DFT results

We ran DFT-PBE on the (100) surface of Hf3ZrN4 in Imm2 (7.9 Å film) and found that its γ_surf is 2.46 J/m^2.
We ran DFT-PBEsol on the Nb_Mo[0] defect (site 1 of 3) in NbMo₃CN₃ in P3m1, #156 (32-atom cell) (remark: doubtful: the average over energy may be far from the value at the Fermi level itself, and can even change the other way) and found that its DOS near EF (about ±0.4 eV) is 0.345 states/eV per atom.
When the molybdenum chromium nitride Mo₃CrN₄ in P3̄m1, #164 is calculated with DFT-PBE (remark: doubtful), the formation enthalpy is -0.41 eV/atom.
When a neutral B vacancy in WMoB in P3m1 (27-atom cell) is calculated with DFT-PBEsol, the DOS near EF (about ±0.4 eV) is 0.502 states/eV per atom.
When the Ga_P[0] defect (site 2 of 3) in In₄GaP₃As₂ in Cm, #8 (30-atom cell, from the pure elements) is calculated with DFT-r2SCAN (remark: doubtful: it includes the strain energy of another functional's geometry), the formation energy is 2.45 eV.
We ran DFT-PBEsol on the Al_Ge defect (site 5 of 5) in ordered GeS₀.₄Te₀.₆ in Cm, #8 (20% Al) (remark: doubtful) and found that its unit-cell parameter a is 7.081 angstrom, its cell length b is 3.964 angstrom, its unit-cell parameter c is 16.40 angstrom and its change in average atomic volume is -2.677 %.
We ran r2SCAN+D3(BJ) on a two-dimensional structure of ordered MoSe₁.₂₅S₀.₇₅ in Cm, #8 (2 layers) and found that its direction-averaged hole mass mh (harmonic mean) is 1.249 mₑ.
When a (100) slab of gallium aluminum arsenide GaAl₂As₃ in I4̄m2, #119 (4.0 Å film) is calculated with HSE06@PBE, the computed lowest direct band-gap energy E_dir is 2.543 eV.
When the In_Sn defect in beryllium tin arsenide BeSnAs₂ in R3m, #160 (1 in 7) is calculated with DFT-PBE, the energy of substitution is 0.15 eV.
When the sodium indium telluride NaInTe₂ in I4/mcm, #140 is calculated with PET-OMat-S (machine-learned potential), the formation enthalpy is -0.59 eV/atom.
When ordered FeSe₀.₅Te₀.₅(112̄0) in P6̄m2, #187 (4.0 Å film) is calculated with DFT-PBE, the average distance from each atom to its closest neighbor is 2.543 angstrom, the film thickness (nucleus to nucleus) is 3.314 angstrom and the minimum atomic pair distance r_min is 2.474 angstrom.
We ran DFT-PBE on the (100) surface of FeCl2 in P42/mnm (8.9 Å film) (remark: not the ground state) and found that its spin polarisation of the electronic states near the Fermi level is -100 % and its max. atomic spin moment ms is 3.456 μB.